Simulation summary

Crystal & Symmetry & System & Functional & Remark & Result \\
\hline
ordered Cd$_{0.25}$Zn$_{0.75}$S$_{0.75}$Te$_{0.25}$ & No. 156 & +1.5% axial strain in the [1$\bar{1}$00] direction & DFT-PBEsol & - & min. optical phonon freq. at Γ (imag. as negative) 36.75 cm⁻¹ \\
ordered Ga$_{0.4}$Al$_{0.6}$As$_{0.6}$Sb$_{0.4}$ & No. 44 & - & MACE-MPA-0+D3(BJ) (machine-learned potential) & - & mean atomic volume 25 Å3/atom \\
RuAl$_2$ & No. 139 & -1.5% axial strain in the [110] direction & hybrid DFT (HSE06) & - & mean atomic volume 14 Å3/atom \\
ZnHgAl & No. 129 & - & DFT-PBEsol & doubtful & DOS within ~0.4 eV of E$_F$ 0.304 states/eV per atom \\